We ran r2SCAN+rVV10 on LiBa2CuAs2 in P-6m2 and found that its electron density-of-states effective mass is 1.7 m₀, its conduction band effective density of states Nc at room temperature is 5.3e+19 cm^-3, its CB1–CB2 separation is 0.00 eV, its hole effective mass mp* is 0.33 m₀, its DOS effective mass m*_DOS (holes) is 0.61 m₀ and its Nv at room temperature is 1.2e+19 cm^-3.
When B6 Ta2 Ti3 in Cmmm is calculated with r2SCAN meta-GGA, the ratio of absorption cross-section to particle volume for a small sphere suspended in water at wavelengths of 400 to 700 nm is 12 μm²/μm³ and the ratio of absorption cross-section to particle volume for a small sphere suspended in water at wavelengths of 700 to 1350 nm is 5.4 μm²/μm³.